Computed values

[r²SCAN ΔSCF on r²SCAN+rVV10 geometries] bare (0001)-oriented ruthenium surface, C atom (in C4H10NSi; bonded to 3 H and C) of reacted SiH3(NEt2) (split into C4H10NSi (on Ru) and 3 × H (on Ru)), at a coverage of 0.99/nm² (remark: not checked against measurements; other products may be lower): initial-state part of the C 1s shift (relative to C bonded to 3 H and C in gaseous SiH3(NEt2), after adding the adsorbate-free surface's work function) = 1.26 eV